With hybrid DFT (HSE06), we obtain for monoclinic MgCaAsN₃ in P2₁, #4 (remark: doubtful: it includes the strain energy of another functional's geometry) an energy of mixing from Mg2AsN3 and Ca2AsN3 in the Cmc21 structure of 0.151 meV/atom.